First-principles data

compound	space group	observed	functional	formation enthalpy [eV/atom]
Cd3Te2Se	Cc	-	r2SCAN+rVV10	-0.58
IrS<sub>2</sub>	Pnma, No. 62	formation enthalpy -138 kJ/mol	r2SCAN meta-GGA	-0.52
Ag2CuTaTe4	P-42m	-	r2SCAN+rVV10	-0.25
BaIBr	Pnma, No. 62	-	r2SCAN+rVV10	-2.37